Simulation summary

According to MACE-MPA-0 (machine-learned potential), Nb3Si2 (space group P4/mbm, tetragonal) (+0.8% isotropic strain within the (100) plane) has a strain energy of 2.307 meV atom⁻¹ and an average in-plane normal stress (+ tensile, − compressive) of 2.900 GPa.
According to PBEsol, CeY3Rh4P4 (space group C2, monoclinic) (ε_biax = +2% in the (001) plane, all other strains zero) has a strain energy of 14.85 meV atom⁻¹ and an average in-plane normal stress (+ tensile, − compressive) of 6.210 GPa.